Calculations on SrPt4Sb4P2 (Cc) with TPSS (remark: doubtful: it includes the strain energy of another functional's geometry) yield a mixing enthalpy with respect to C2/c SrPt₄Sb₆ and C2/c SrPt₄P₆ of 42.42 meV atom⁻¹.